[PBEsol] MgTl2SiTe4 (space group No. 121), (100) face, film 12.5 angstroms in thickness: electron affinity (EA) = 4.52 eV
[r2SCAN+SOC] Sn6CuAg5 (space group No. 148): near-Fermi-level density of states (DOS, window half-width ≈ 0.4 eV) = 0.363 states/eV per atom
[r2SCAN+SOC] Nb3C2 (space group No. 167), (0001) face, film 10.0 angstroms in thickness: theoretical band gap E_g = 0.00 eV
[r2SCAN] Ta4Mo, (001) film, about 8 Å thick ({100} on the underlying cubic axes): near-Fermi-level density of states (DOS, window half-width ≈ 0.2 eV) = 0.932 states/eV per atom